DFT results

monoclinic CsInSe2 [C2/c] | r²SCAN | lattice parameter along the a axis 8.302 angstrom | lattice parameter b 12.42 angstrom | c lattice constant 6.662 angstrom | theoretical density 4.375 g/cc | average nearest-neighbor distance ⟨dNN⟩ 2.900 angstrom | angle between the a and c axes of the conventional cell 116.3 deg